Computed values

unsupported (001) nanosheet comprising 6 cationic layers of orthorhombic Pca21-HfO2, polar direction [001], H2O taken up on top and bottom (4 each per 26 Å² cell), faces identified by the polarization of the freshly cut slab by r2SCAN on r2SCAN+rVV10 geometries (remark: not checked against measurements; the film left that phase as it relaxed, and what it became depends on the search; some molecules are loosely bound and turn easily; sensitive to the arrangement of H) → difference in vacuum energy level, positively poled face minus negatively poled face -0.63 eV
unsupported (111) nanosheet comprising 8 cationic layers of orthorhombic Pca21-ZrO2, Ps along c, 1 × (OH⁻ on the + face, H⁺ on the − face) adsorbed per cell of area 46 Å² by PBEsol on r2SCAN+rVV10 geometries (remark: not checked against measurements; sensitive to the arrangement of H) → difference in vacuum energy level, positively poled face minus negatively poled face 0.49 eV
unsupported (111) nanosheet comprising 5 cationic layers of orthorhombic Pca21-Hf0.5Zr0.5O2, polar c axis, alternating Hf/Zr planes, 1 × (O → 2 Cl) per 45 Å² surface cell on each side by PBEsol on r2SCAN+rVV10 geometries (remark: not checked against measurements; it may have no barrier to the lower form; only metastable) → difference in vacuum energy level, positively poled face minus negatively poled face -2.01 eV